First-principles data

| Crystal | Symmetry | System | Functional | Remark | Result |
|---|---|---|---|---|---|
| Li2CaGeO4 | I-42m | -1.5% biaxial strain in the (001) plane, other dimensions held | PW91 | - | energy difference ΔE with respect to the unstrained lattice 4.618 meV per atom; mean in-plane normal stress in the tension-positive convention -4.101 GPa |
| monoclinic ordered Y₃Sc₀.₅Al₀.₅N₄ | P2/m | +0.5% uniaxial strain along [100] | PET-MAD-S 1.6 (machine-learned potential) | - | energy difference ΔE with respect to the unstrained lattice 0.235 meV per atom; longitudinal stress in uniaxial tension (+) or compression (−) 1.109 GPa |
| monoclinic ordered Mg₀.₄Zn₀.₆O | Cm | -1.5% biaxial strain in the (001) plane, other dimensions held | r2SCAN | - | energy difference ΔE with respect to the unstrained lattice 5.498 meV per atom; mean in-plane normal stress in the tension-positive convention -4.945 GPa |
| hexagonal ordered InGa₀.₅Al₀.₅O₃ | P6̄m2 | +1.5% biaxial strain in the (11-20) plane | SevenNet-l3i5+D3(BJ) (machine-learned potential) | - | energy difference ΔE with respect to the unstrained lattice 4.215 meV per atom; mean in-plane normal stress in the tension-positive convention 3.951 GPa |
| rhombohedral Sc₃Y₂N₅ | R3̄m | +1% biaxial strain in the (0001) plane | PET-OMat-S+D3(BJ) (machine-learned potential) | - | energy difference ΔE with respect to the unstrained lattice 3.137 meV per atom; mean in-plane normal stress in the tension-positive convention 3.993 GPa |
| WMoTe4 | - | sheet, +2% biaxial strain in its plane | SevenNet-l3i5 (machine-learned potential) | - | energy difference ΔE with respect to the unstrained lattice 6.522 meV per atom; mean in-plane stress (σxx + σyy)/2 (negative in compression) 1.312 N/m |
| hexagonal GaBNP | P6̄m2 | -1.2% biaxial strain in the (0001) plane | RPBE+D3 | - | energy difference ΔE with respect to the unstrained lattice 8.631 meV per atom; mean in-plane normal stress in the tension-positive convention -7.355 GPa |
| hexagonal ordered Ge₀.₅Si₀.₅O₂ | P6₃ | -1.5% uniaxial strain along [0001] | PET-OMAD-S (machine-learned potential) | - | energy difference ΔE with respect to the unstrained lattice 2.076 meV per atom; longitudinal stress in uniaxial tension (+) or compression (−) -2.588 GPa |
| trigonal MoC | P3m1 | -1.5% biaxial strain in the (0001) plane | LDA | doubtful | energy difference ΔE with respect to the unstrained lattice 10.25 meV per atom |
| tetragonal Al₅Cu₂Ni₃ | P4/mmm | +3% uniaxial strain along [110], other dimensions held | PBEsol | - | energy difference ΔE with respect to the unstrained lattice 9.019 meV per atom; longitudinal stress in uniaxial tension (+) or compression (−) 7.454 GPa |
| PbSnI6 | R3 | -1.6% uniaxial strain along [11-20] | MACE-MPA-0+D3(BJ) (machine-learned potential) | - | energy difference ΔE with respect to the unstrained lattice 0.428 meV per atom; longitudinal stress in uniaxial tension (+) or compression (−) -0.205 GPa |
| hexagonal AlTi | P6̄m2 | -3% biaxial strain in the (0001) plane | EAM (force field) | - | energy difference ΔE with respect to the unstrained lattice 17.82 meV per atom; mean in-plane normal stress in the tension-positive convention -6.001 GPa |